Simulation summary

HSE06 predicts that Sr2Au3Al6 (10-10) (No. 189) (13.7 Å thin film) (remark: doubtful) has a mean density of states in a window of roughly ±0.2 eV centred on EF of 0.359 states/eV per atom. r2SCAN+SOC gives a neutral missing copper atom (VCu) in BaPt3Cu2 (No. 191) (periodic cell with 36 atoms) a mean density of states in a window of roughly ±0.4 eV centred on EF of 0.539 states/eV per atom. PBEsol gives a neutral Ag-on-Zr antisite (site 2 of 5) in Zr12AgAl3 (P4/mmm) (32-atom cell, from the pure elements) an E_form of 0.39 eV. PET-MAD-S 1.6 (machine-learned potential) predicts that ScZrGe4 (010) (No. 38) (3.8 Å thin film) has a specific surface energy of 1.36 J/m^2.